DFT results

compound, space group, system, method, work function [eV]
Rh, -, "thin film exposing the (0001) face, about 11 Å thick, with palladium in place of the outermost rhodium", LDA, 5.33
ZrTa2C3 (zirconium tantalum carbide), "Immm, No. 71", "(001) surface plane, 4.8 Å thick", PBE, 4.28